Computed values

* La3BiO4Cl4 (space group Amm2): r2SCAN+rVV10 bulk modulus 77 GPa
* Na3TlAg2O6 (space group C2/m): r2SCAN+rVV10 bulk modulus 78 GPa
* LiCu3O4 (space group C2/m): r2SCAN+rVV10 bulk modulus 114 GPa
* TiV4C4 (space group I4/m): DFT (r2SCAN) bulk modulus 237 GPa